{"compound": "BaSeI", "space_group": "Immm, No. 71", "system": "in the unit cell of BaTeI", "method": "PBEsol", "static dielectric constant ε0": 8}